We ran rMS-RPBEl on In4Ga3As7 (space group P1) and found that its theoretical gap between filled and empty levels is 0.000 eV.
We ran PBEsol on a neutral Cs vacancy in CsGaSe2 (space group C2/c) (32-atom cell) (remark: doubtful) and found that its net spin moment of the cell is 0.181 μB and its largest spin moment on one atom is 0.015 μB.